Simulation summary

kesterite SnZnAg₂Te₄, (1 0 0) face by the study of adsorption in HSE06+D4 (starting from r2SCAN+rVV10's structures) -> ΔE_ads of O (HSE06-D4) 1.38 eV, ΔE_ads of S (HSE06-D4) -0.54 eV, ΔE_O* − ΔE_S* at the HSE06-D4 level 1.922 eV